First-principles data

- amorphous In-Ga-Zn oxide (In:Ga:Zn = 5:1:3), Zn atom (bonded to 5 O; 3.99 Å from the defect) at an O vacancy holding one H (charge +1; as H on metal; the missing O was bonded to 2 In and 2 Zn; nearest metals Zn at 1.8 Å, In at 2.2 Å, In at 2.2 Å, Zn at 2.9 Å and Zn at 3.5 Å): r²SCAN (remark: not checked against measurements; a learned potential made the glass; without the cell's charged background, about 0.2 eV higher per unit of positive charge; with the core hole its sign may differ) Zn 1s binding energy shift in the initial-state approximation, relative to the Zn mean in the pristine film -0.21 eV, change in the atom's initial-state Zn 1s binding energy on introducing the defect 0.06 eV
- the gas-phase ligand exchange MoO2F2 + Al(N(CH3)2)3 → MoO2(N(CH3)2)F + Al(N(CH3)2)2F: ωB97X-D3(BJ) 298 K reaction entropy at 1 bar 24.4 J/(mol K), ZPE contribution to the enthalpy of reaction 0.9 kJ/mol
- amorphous In-Ga-Zn oxide (In:Ga:Zn = 3:2:1), O atom (neighbours Ga at 1.86 Å (which has 4 O), Ga at 1.94 Å (5 O), Zn at 2.05 Å (5 O), In at 2.36 Å (6 O); 2.26 Å from the defect) at an O vacancy (charge +2; the missing O was bonded to 1 In, 2 Ga and 1 Zn; nearest metals In at 2.3 Å, Ga at 2.3 Å, Ga at 2.4 Å, Zn at 2.9 Å and Ga at 3.0 Å): LAK ΔSCF on r2SCAN geometries (remark: not checked against measurements; a learned potential made the glass; without the cell's charged background, about 0.2 eV higher per unit of positive charge) O 1s BE shift vs. mean O BE of the defect-free film 0.60 eV
- diamond cubic elemental silicon, indium–chromium complex (In_{Si}–Cr_{i}), charge +1, spin 2, about Cs symmetry, nucleus: Si with 4 Si at 2.32 to 2.36 Å, 4.84 Å from the atom with the most spin, mean of 2 alike: PBEsol on HSE06 geometries (remark: the isotropic part lacks core polarization) Si-29 contact hyperfine constant -6.24 MHz, A_dip(²⁹Si) (A∥ = A_iso + 2A_dip) -0.57 MHz
- interstitial H near the interface of amorphous Al2O3 on SnO(001), 0.0 Å into the SnO from interface 1, bonded to 1 O at charge +1, bonded to 1 Sn at charge -1: TASK (remark: one site in one model; includes a wider rearrangement of the stack; the H stays a proton, with its electrons on the stack's own atoms; its depth differs with its charge; the same calculation in HSE06 missed its lab check) effective electron correlation energy, U_eff, of the defect in charge state 0 -1.73 eV
- Co substitution for Al at the coincidence-lattice interface between RuAl(110) and O-terminated α-quartz SiO2(0001), substituting for Al 0.6 Å from the interface plane, one solute atom per 1.26 nm², matched at 10:6 surface cells, rotated by 0°, SiO2 strained by 1.1% and -1%: r²SCAN (remark: not checked against measurements; an idealized interface, with no sites tried inside the SiO2; the partner has distorted; the host has moments that may be an artifact; the interface was relaxed in a higher electronic state) segregation energy relative to a substitutional site in bulk RuAl (negative = favorable segregation) -0.03 eV
- MgZnO2 in space group Pmc2₁ doped to 2.6×10²¹ cm⁻³ with Nb on the Mg sublattice (12.5% of sites), ordered alloy, periodic array of neutral dopants, at the undoped r2SCAN lattice, no spin-orbit coupling: HSE06 on r2SCAN geometries (remark: not checked against measurements) band centre of the majority-spin Nb d states in the conduction band above the VBM 6.81 eV, onset of the majority-spin Nb d-derived states in the conduction band above the VBM 6.38 eV, majority-spin Nb d band top in the conduction band, referenced to the valence band maximum 7.95 eV, occupancy of the majority-spin Nb d-like state in the CB 0.0 %, Nb-projected weight of the spin-majority Nb d states in the conduction band 51 %
- bilayer of MoSiGeN4 (N-Si-N-Mo-N-Ge-N from the bottom) in AbBcBbA BaAcAaB stacking, sites lettered from the bottom, anions in capitals: rev-vdW-DF2 (remark: not checked against measurements) interlayer separation measured between the facing planes of atoms 2.841 Å, electrostatic potential jump from the vacuum below to the vacuum above -1130.6 mV, in-plane rigid-layer mode frequency 22.3 cm^-1, interlayer breathing mode frequency in the rigid-layer approximation 31.2 cm^-1
- In on Si's site near the interface of amorphous SiO2 on amorphous InGaZnO4, 2.1 Å into the amorphous SiO2 from interface 2, at a site bonded to 4 O: HSE06 (remark: one site in one model) net spin magnetic moment in charge state -1 0.00 μ_B, shortest bond length of the In atom, to O, charge state -1 1.979 Å, IAO charge of the In atom, charge state -1 1.32 e
- titanium disilicide (TiSi2) [Cmcm], isolated 1.78 nm thick (001) slab, 10 atomic layers: RPBE on rescaled r2SCAN geometries (remark: this method missed its lab check on elements' work functions) workfunction ϕ 4.31 eV
- interstitial O at the Σ7 (321)[-111] symmetric tilt grain boundary in bcc W, one O atom per 0.38 nm² of boundary, pulled along its normal at 0 K with the lateral lattice held, 60-site bicrystal 5.5 Å across at its narrowest with boundaries 13 Å apart, strain counted from the clean bicrystal's length, tension positive: RPBE (remark: not fully relaxed) axial stress at an applied strain of 15% 13.2 GPa, axial stress at an applied strain of 18% 14.2 GPa
- hafnium metal (Hf) [P6_3/mmc], vacancy-trapped fluorine, vacancies in equilibrium, under 1 bar each of HF and H2, if no compound forms: PBEsol on rescaled r2SCAN geometries (remark: not checked against measurements) log10 of the fluorine solubility (atoms per host atom) at 100 °C -16.4, log10 of the fluorine solubility (atoms per host atom) at 400 °C -10.7, log10 of the fluorine solubility (atoms per host atom) at 800 °C -7.9
- monoclinic hafnium(IV) oxide, lutetium–copper complex (Lu_{Hf}–Cu_{i}), charge +1, spin 1/2, about C1 symmetry, nucleus: Lu with 7 O at 2.14 to 2.32 Å, part of the defect, 2.99 Å from the atom with the most spin: HSE06 (remark: the isotropic part lacks core polarization) A_iso(¹⁷⁵Lu) -7.96 MHz, anisotropic ¹⁷⁵Lu hyperfine constant b (A∥ = a + 2b) 0.27 MHz
- clean GaAs(110), strained by −1.5% in its plane, reaction Ga(CH3)3(g) → Ga(CH3)2* + CH3* (dissociative adsorption; Ga(CH3)2 goes to the As atom and CH3 to the Ga atom) at two bonded surface atoms (bare Ga and bare As), 1.31 nm² cell: r2SCAN+rVV10 zero-point vibrational energy (ZPVE) correction to the adsorption energy of the reactant before it reacts 0.04 eV, zero-point energy correction to the reaction energy from the separated reactants to the product 0.06 eV
- isolated Co adatom on strained Cu(100) (in-plane εxx = εyy = −3%): transition-state theory on PBEsol with r2SCAN+rVV10's prefactor (remark: not checked against measurements) per-path rate constant for hopping in the lowest-barrier direction at 25 °C 10 s⁻¹, per-path rate constant for hopping in the lowest-barrier direction at 100 °C 2100 s⁻¹, per-path rate constant for hopping in the lowest-barrier direction at 250 °C 940000 s⁻¹, per-path rate constant for hopping in the lowest-barrier direction at 400 °C 2.8e+07 s⁻¹
- K adatom on free-standing 1L 1H-MoTe2 with one V_Mo point defect: r2SCAN+rVV10 (remark: not checked against measurements; assumes that the spin changes freely) permeation barrier across the sheet, referenced to the landing site 2.89 eV
- amorphous oxide with a metal composition of In:Ga:Zn = 10:1:1, O atom (bonded to 2 In and 1 Zn; 3.41 Å from the defect) at interstitial H (charge +1; as a hydroxyl; nearest metals In at 2.6 Å, Ga at 2.7 Å, In at 2.7 Å, In at 3.3 Å and In at 3.4 Å): LAK on r2SCAN geometries (remark: such values missed their lab check; a learned potential made the glass; includes a lasting rearrangement of the glass) C_Q(¹⁷O) 4.54 MHz
- interstitial K near the interface of HfO2/SiO2 on Si(001) (model 2), 3.2 Å into the amorphous SiO2 from interface 4, the lower (001) face of Si against SiO2, bonded to 5 O at charge +1: TASK (remark: one site in one model; shallow levels aren't counted) thermodynamically stable charge state across the entire band gap of Si 1 e
- hydroxylated α-Al2O3(0001), with 15.3 bridging OH per nm², reaction O-H* + As(NMe2)3 → O-As(NMe2)2* + HNMe2 (first ligand exchange), 1.37 nm² cell: HSE06-D3(BJ)//r2SCAN+rVV10 post-reaction slab LUMO (vs. vacuum, any volatile product removed) -0.69 eV
- gas-phase fragmentation of precursor ion [Nb(CF3)Cl4]⁺ to rearranged product ion [Nb(CF3)Cl3]⁺ by neutral loss of Cl: ωB97M-V//ωB97X-D3(BJ) (remark: not checked against measurements) energy of dissociation at 0 K 2.06 eV
- Be_Nb substitutional defect in amorphous Ni60Nb40, mean over sites: RPBE on r2SCAN geometries (remark: not checked against measurements; a learned potential made the glass; only 2 sites gave a value) energy of substitution with Be and Nb chemical potentials taken from the bulk elements 0.69 eV
- selenium-doped GaAlAs2 (P-4m2) containing 3.4×10²⁰ cm⁻³ of substitutional Se_As (1.56% of that sublattice), ordered alloy, periodic array of neutral dopants, at the undoped r2SCAN lattice, no spin-orbit coupling: LAK on r2SCAN geometries (remark: the same calculation in HSE06 missed its lab check) computed change in the gap between the host-like VBM and CBM on doping -0.016 eV
- an extra Ta atom in amorphous SiO2, charge +1, mean over cells: r2SCAN+rVV10 on r2SCAN geometries (remark: the same calculation in r2SCAN missed its lab check; a learned potential made the glass; a lower path may be missing; an electronic state is unsure) migration barrier over 10 Å from the lowest-energy site 3.58 eV
- diffusion of the pair of substitutional P and a vacancy on Ni sites along the Σ3 (112)[1-10] symmetric tilt grain boundary in CsCl-type NiAl: PBEsol (remark: not checked against measurements; a path might leave an antisite behind; may depend on the cell's width; a lower path may exist) migration activation energy Ea,m parallel to [1-10] 2.55 eV, lowest-direction migration energy relative to bulk 0.59 eV, migration barrier in the easiest direction minus the bulk's, plus the segregation energy -0.53 eV
- zircon (ZrSiO4), fluorine interstitial defect: r2SCAN with HSE06 band edges (remark: a lower state may be missing) E_ZPL (electron capture, initial charge 0) 4.71 eV, lattice relaxation energy for electron capture by the 0 charge state 1.98 eV, average phonon energy ⟨ħω⟩ for electron trapping at a defect of charge 0 69 meV, S (Huang–Rhys, lower bound) for e⁻ capture at q = 0 28.7, classical barrier height Eb for radiationless electron capture at defect charge 0 0.94 eV, PL band width W(300 K) for electron capture by the 0 state 0.93 eV
- wet-etch step in which H3PO4 in water breaks the W-O bond of the WO3 cluster model WO2(OH)-OWO2OH, 1 further explicit water, etchant at 1 mol/L, a path on which the metal first binds the new group: ωB97M-V/C-PCM//B3LYP-D4 (remark: this method missed its lab check; includes the metal's uptake of water; the metal may hold too few waters; forms with a further bridge, which can be much lower, were left out) ΔGPC relative to isolated reactants (T = 25 °C) -0.5 kJ/mol
- shorted capacitor of polar (Pca21) Hf0.5Zr0.5O2 (001) on Ti-ended TiN(111) and under RuAl(110), 8 cation planes thick, ordered alloy, rock-salt TiN and CsCl-type RuAl strained to fit the film, abrupt single-domain model, polarization counted from cubic fluorite, polarized toward the top interface, planes counted from the interface that the polarization points away from: r2SCAN+rVV10 (remark: not checked against measurements) average cation charge from Bader analysis in cation layer 1 2.23 e, average cation charge from Bader analysis in cation layer 2 2.66 e, average cation charge from Bader analysis in cation layer 3 2.67 e, average cation charge from Bader analysis in cation layer 4 2.67 e, average cation charge from Bader analysis in cation layer 5 2.67 e, average cation charge from Bader analysis in cation layer 6 2.67 e
- 4H-carborundum, aluminum–boron complex (Al_{Si}–B_{C}), 4H polytype, charge 0, on the C site with 4 Si at 1.89 Å and the Si site with 4 C at 1.89 to 1.90 Å, atom: Si with 3 C at 1.87 to 1.93 Å and 1 B at 1.93 Å, 1.9 Å from the defect: HSE06 ΔSCF on r2SCAN geometries (remark: such values missed their lab check; the frozen core may make Si's shifts 10 to 20% too large) silicon 2p core-electron binding energy minus its value at the same site in the defect-free lattice -0.43 eV, Si 2p BE shift referenced to the mean over Si sites in the pristine host -0.41 eV
- initially bare NiSi(010), in the setting Pnma, whose b is the shortest axis, after adsorbing 0.9 O per nm², 1.13 nm² cell: r2SCAN+rVV10 (remark: a rebuilt layer, which a real surface needn't reach; the starting surface has a lower form) initial mean Bader charge of surface Si later bonded to 1 added O 0.30 e, mean Bader charge of surface Si bonded to 1 added O, after modification 1.17 e, ⟨d(Si–Ni)⟩ of the intact back bonds before modification for surface Si bonded to 1 of the added O atoms 2.386 Å, final mean length of surviving Si–Ni back bonds at surface Si coordinated by 1 added O 2.323 Å
- (11-20) facet of α-AlF3, reaction Al* + 3 F* + C2H6(g) → Al vacancy + AlF2(C2H5)(g) + HF(g) at a top Al atom (originally bonded to 5 F), 1.39 nm² cell: RPBE//r2SCAN+rVV10 (remark: r2SCAN+rVV10 missed its lab check on which materials etch) overall energy of reaction per atom etched 3.98 eV
- amorphous In-Ga-Zn oxide (In:Ga:Zn = 3:1:1), Ga atom (bonded to 5 O; 3.46 Å from the defect) at interstitial H (charge -1; as H on metal; nearest metals Zn at 1.6 Å, In at 2.0 Å, In at 2.7 Å, Ga at 3.1 Å and In at 3.4 Å): HSE06 on r2SCAN geometries (remark: such values missed their lab check; a learned potential made the glass; usually not the lowest form at this charge) ⁷¹Ga quadrupolar coupling constant C_Q -11.1 MHz
- 4H-SiC (P63mc) with Zn on 2.78% of the C sites (1.3×10²¹ cm⁻³), periodic array of neutral dopants, site beside 4 Si (hexagonal), at the undoped r2SCAN lattice, site symmetry 3m, no spin-orbit coupling: LAK on r2SCAN geometries (remark: not checked against measurements; another form is close in energy, and other methods may prefer it) computed average energy above EV of the second-lowest minority-spin defect band in the gap 2.21 eV, computed onset of the second-lowest minority-spin impurity band within the bandgap above E_VBM 1.87 eV, computed maximum energy of the second-lowest minority-spin in-gap impurity band above the VBM 2.92 eV, filled fraction of the second-lowest in-gap impurity band (minority spin) 2 %, Zn-projected weight of the second-lowest minority-spin IB in the gap 30 %, weight of the second-lowest minority-spin in-gap impurity band on the atoms neighboring Zn 34 %